First-principles data

formula; symmetry; theory; lowest optical phonon at the zone centre (negative if imaginary) [cm⁻¹]
intermetallic TiWIrAl3; Amm2, #38; PBEsol; 116.4